Simulation summary

1. Al1 In1 N5 Sc3 (I4mm, #107), (1 1 0)-oriented surface, 6.7 Å film: PBEsol electron affinity χ 2.94 eV
2. O3 Rb2 Sn2 (R$\bar{3}$m, #166): PBEsol (remark: doubtful) mean electronic dielectric constant ε$_{∞}$ 5.247, static refractive index n(0) averaged over directions 2.291
3. Hf1 O4 Si1 (Cmmm, #65), (0 1 0)-oriented surface, 6.6 Å film: HSE06@PBE ionisation energy 8.59 eV
4. Co1 Cu1 Si4 (R$\bar{3}$m, #166): PBE (remark: doubtful: it includes the strain energy of another functional's geometry) E$_{f}$ -0.15 eV atom⁻¹